First-principles data

With GGA-PBEsol, we obtain for a (1 0 0) slab of GeSiN₂O (No. 4) (t_film = 14.4 Å) a surface energy γ of 1.72 J/m^2.

With PBE+U, we obtain for a (1 0 0) slab of rutile TiO₂ (t_film = 4.6 Å) (remark: doubtful: it includes the strain energy of another functional's geometry) a surface energy γ of 0.73 J/m^2. In the lab, TiO2 (rutile, P42/mnm) shows a mean surface energy of 2.2 J/m² (surface enthalpy).

With PBEsol+D3(BJ), we obtain for a (1 1 0) slab of ZnSe (t_film = 10.0 Å) a surface energy γ of 0.74 J/m^2. When it is measured, the surface energy is 0.6 J/m² ((110) face, fracture energy, fracture experiments).

With PET-OMat-S (machine-learned potential), we obtain for a (0 0 1) slab of HfNb₂CN₂ (No. 71) (t_film = 9.4 Å) a surface energy γ of 1.80 J/m^2.

With GGA-PBE, we obtain for a (0 1 0) slab of VCo₂NiSi₂ (No. 11) (t_film = 5.3 Å) (remark: doubtful: it includes the strain energy of another functional's geometry) a surface energy γ of 2.49 J/m^2.

Calculations on a (1 1 0) slab of B2 NiAl (t_film = 12.1 Å) with MACE-MPA-0 (machine-learned potential) yield a surface energy γ of 1.57 J/m^2.

With DFT-LDA, we obtain for the (001) surface of W2Mo (Fmmm) (20.0 Å film) a surface energy γ of 3.75 J/m^2.

Calculations on a (1 1 0) slab of CrFeB₈ (No. 10) (t_film = 9.9 Å) with MACE-MPA-0 (machine-learned potential) yield a surface energy γ of 2.06 J/m^2.

Calculations on the (10-10) surface of w-BN (P63mc) (6.6 Å film) with non-SCC DFTB+LJ (tight binding) yield a surface energy γ of -1.95 J/m^2.

Calculations on the (11-20) surface of InGaZnO4 (R3m) (8.4 Å film) with r2SCAN+rVV10 yield a surface energy γ of 1.44 J/m^2.

With GGA-PBEsol, we obtain for the (100) surface of Ga3N2As (Imm2) (6.9 Å film) a surface energy γ of 0.85 J/m^2.

Calculations on a (1 0 0) slab of CoNiAl₂ (No. 4) (t_film = 13.7 Å) with MACE-MPA-0 (machine-learned potential) yield a surface energy γ of 1.92 J/m^2.

Calculations on a (1 1 0) slab of GeSiO₄ (No. 20) (t_film = 5.0 Å) with DFT-LDA (remark: doubtful: it includes the strain energy of another functional's geometry) yield a surface energy γ of 0.71 J/m^2.

Calculations on a (1 1 0) slab of bcc Fe (No. 229) (t_film = 9.9 Å) with RPBE (remark: doubtful: it includes the strain energy of another functional's geometry) yield a surface energy γ of 2.20 J/m^2. As measured, Fe (δ, Im-3m) has a mean surface energy of 2.22 J/m² (high temperature, printed temperature unit doubtful).

Calculations on the (11-20) surface of CuPt-ordered InGaAs2 (R3m) (6.2 Å film) with PET-OMat-S+D3(BJ) (machine-learned potential) yield a surface energy γ of 0.71 J/m^2.

Calculations on the (001) surface of Zr2TaC3 (I4/mmm) (6.9 Å film) with GGA-PBEsol yield a surface energy γ of 1.76 J/m^2.

With GGA-PBE, we obtain for a (101̄0) slab of In₂BiTe₃ (No. 164) (t_film = 11.5 Å) (remark: doubtful: it includes the strain energy of another functional's geometry) a surface energy γ of 0.26 J/m^2.

Calculations on a (1 1 0) slab of CdO (No. 216) (t_film = 5.5 Å) with GGA-PBEsol (remark: doubtful: it includes the strain energy of another functional's geometry) yield a surface energy γ of 0.98 J/m^2. When CdO (Fm-3m) is measured, the mean surface energy is 0.5 J/m² (rough surface enthalpy from heat of dissolution of powder, heat of solution calorimetry).

With r²SCAN, we obtain for a (1 0 0) slab of Sr₄CuCoN₄ (No. 12) (t_film = 12.4 Å) a surface energy γ of 0.71 J/m^2.

With rigid-ion Morse (force field), we obtain for the (100) surface of GeTiO4 (Cmmm) (13.0 Å film) a surface energy γ of 1.84 J/m^2.

Calculations on a (1 1 0) slab of Pd (t_film = 4.2 Å) with AM05 (remark: doubtful: it includes the strain energy of another functional's geometry) yield a surface energy γ of 1.91 J/m^2. As measured, Pd (fcc, Fm-3m) has a mean surface energy of 2.1 J/m².

With PET-MAD-S 1.6 (machine-learned potential), we obtain for a (1 1 0) slab of LiAlH₄ (No. 215) (t_film = 11.3 Å) a surface energy γ of 0.21 J/m^2.

Calculations on the (110) surface of NiCuZn2 (Pmmm) (8.4 Å film) with r²SCAN (remark: doubtful: it includes the strain energy of another functional's geometry) yield a surface energy γ of 1.39 J/m^2.

With SCAN, we obtain for the (11-20) surface of GaAl4P5 (R3m) (3.9 Å film) (remark: doubtful: it includes the strain energy of another functional's geometry) a surface energy γ of 0.82 J/m^2.